Calculated properties

Calculations on hexagonal La₃Sb₅Sc (space group P6₃/mcm, hexagonal) with r2SCAN+rVV10 yield a D_calc of 6.92 g/cm3, a formation energy with respect to competing phases of -1 meV atom⁻¹, an energy of cohesion of 4.69 eV atom⁻¹ and a density of states at the Fermi level of 0.29 per eV per atom. With r²SCAN, we obtain for trigonal ordered W₀.₅Mo₀.₅O₃ (space group P3m1, trigonal) a formation enthalpy of -2.16 eV atom⁻¹.